Simulation summary

H interstitial near the amorphous Al₂O₃/monolayer MoS₂ interface, site 0.4 Å deep in the MoS₂ monolayer from interface 1, bound to 1 O (charge +1) or to 1 S (charge -1)
functional: r2SCAN+rVV10
remark: one site in one model; shallow levels aren't counted; its depth differs with its charge
energetically favored charge state across the whole bandgap of monolayer (ML) MoS₂: 1 e

interfacial O-vacancy–NH complex at the a-SiO₂/1L-MoS₂ interface, 1.8 Å from interface 1 on the amorphous SiO₂ side
functional: HISS
remark: one site in one model; shallow levels aren't counted
energetically favored charge state across the whole bandgap of monolayer (ML) MoS₂: 0.00 e